DFT results

1. bare Cu(111) surface, reaction HfCp(NMe2)3 → C11H22HfN3* + H* (by C-H scission; HfCp(NMe2)3 = (cyclopentadienyl)tris(dimethylamido)hafnium) at a full inhibitor layer of hexafluoroacetylacetone (enol) (bound by Hhfac → C5HO2F6* + ½ H2; 2.7 per nm²), less one molecule per cell,, cell footprint 1.48 nm², gas pressure set to 10 Pa: transition-state theory on r²SCAN+rVV10 (remark: not checked against measurements; a product has no bond to the surface, and might desorb; an unconfirmed saddle; the inhibitors move aside, over an unknown barrier; with estimated vibrations) log10 kr (reverse reaction, kr in s⁻¹) at 250 °C 10.1
2. bare Mo(110) surface, reaction Mo-[C3H7Si]* + MoCl5 → Mo-MoCl4* + [C3H7Si]Cl at a full inhibitor layer of trichloro(propyl)silane (bound by Si(nPr)Cl3 → SiC3H7* + 3 Cl*; 2.0 per nm²), cell footprint 1.54 nm², gas pressure set to 10 Pa: transition-state theory on r²SCAN+rVV10 (remark: not checked against measurements; a higher saddle may lie on the way; from a constrained structure, not a true saddle; other bonds change too; with estimated vibrations) log10 kr (reverse reaction, kr in s⁻¹) at 400 °C 6.0
3. hydroxylated monoclinic ZrO2(-111), with 4.5 bridging OH per nm², reaction [C4H10O3P]H* + Hf(NMe2)4 → [C4H10O3P]Hf(NMe2)3* + HNMe2 (Hf(NMe2)4 = tetrakis(dimethylamido)hafnium) at a full inhibitor layer of butylphosphonic acid (bound by BuPO3H2 + OH* → PC4H10O3* + H2O; 4.5 per nm²), less one molecule per cell,, 1.33 nm² cell, gas at 10 Pa: transition-state theory on r²SCAN+rVV10 (remark: not checked against measurements; a chelated product may be lower; from a constrained structure, not a true saddle; the reference layer relaxed to a lower form; the top may be a constrained point on the way into the layer; with estimated vibrations) log10 kr (reverse reaction, kr in s⁻¹) at 250 °C 1.4
4. bare W(110) surface, reaction SiH(NMe2)3 → Si(NMe2)3* + H* (SiH(NMe2)3 = tris(dimethylamino)silane) at a full inhibitor layer of (dimethylamino)trimethylsilane (bound by SiMe3(NMe2) → SiC5H14N* + ½ H2; 2.0 per nm²), cell footprint 1.48 nm², gas pressure set to 10 Pa: transition-state theory on rev-vdW-DF2//r²SCAN+rVV10 (remark: not checked against measurements; a product has no bond to the surface, and might desorb; from a constrained structure, not a true saddle; other bonds change too; with estimated vibrations) log10 kr (reverse reaction, kr in s⁻¹) at 250 °C -18.1
5. amorphous SiO2 with a methylated surface, used as a model of SiOCH, having 2.8 Si-CH3 and 1.4 OH per square nanometer, reaction O-H* + SiH2(NEt2)2 → O-SiH2(NEt2)* + HNEt2 (SiH2(NEt2)2 = bis(diethylamino)silane) at a full inhibitor layer of (dimethylamino)trimethylsilane (bound by SiMe3(NMe2) + H* → SiC3H9* + C2H7N; 0.7 per nm²), cell footprint 1.45 nm², gas pressure set to 10 Pa: transition-state theory on optB88-vdW//r²SCAN+rVV10 (remark: not checked against measurements; a higher saddle may lie on the way; an unconfirmed saddle; one patch of a glass that a learned potential made; the by-product is still bonded; the slab may have a lower form; with estimated vibrations) log10 kr (reverse reaction, kr in s⁻¹) at 250 °C 4.6
6. OH-terminated amorphous HfO2 (6.7 OH nm⁻²), reaction O-H* + Hf(NMe2)4 → O-Hf(NMe2)3* + HNMe2 (Hf(NMe2)4 = tetrakis(dimethylamido)hafnium), cell footprint 1.19 nm², gas pressure set to 10 Pa: transition-state theory on optB88-vdW//r²SCAN+rVV10 (remark: r2SCAN+rVV10 missed its lab check on sticking probabilities; a lower path may exist; one patch of a glass that a learned potential made; with estimated vibrations) log10 kr (reverse reaction, kr in s⁻¹) at 250 °C 2.8, log10 of the reactive sticking coefficient at 250 °C 0.0
7. bare Ru(0001), reaction Ru(dmbd)(CO)3 → C9H9O3Ru* + H* (by C-H scission; Ru(dmbd)(CO)3 = tricarbonyl(2,3-dimethylbutadiene)ruthenium) at a full inhibitor layer of acetic acid (bound by AcOH → C2H3O2* + ½ H2; 7.6 per nm²), less one molecule per cell,, 1.57 nm² cell, gas at 10 Pa: transition-state theory on r²SCAN+rVV10 (remark: not checked against measurements; a product has no bond to the surface, and might desorb; with estimated vibrations) log10 kr (reverse reaction, kr in s⁻¹) at 250 °C 3.2
8. clean TiN(100), reaction RuO4 → RuO3* + O* at a full inhibitor layer of ethanethiol (bound by EtSH → C2H5S* + ½ H2; 5.0 per nm²), cell footprint 1.78 nm², gas pressure set to 10 Pa: transition-state theory on rev-vdW-DF2//r²SCAN+rVV10 (remark: not checked against measurements; from a constrained structure, not a true saddle; other bonds change too; the inhibitors move aside, over an unknown barrier; with estimated vibrations) log10 kr (reverse reaction, kr in s⁻¹) at 250 °C 11.7, log10 of the reactive sticking coefficient at 250 °C 0.0